Calculated properties

formula; symmetry; method; thermal pressure coefficient at 300 K (r2SCAN) [MPa/K]
KLu2AuO4; P-3m1; r²SCAN+rVV10; 2.63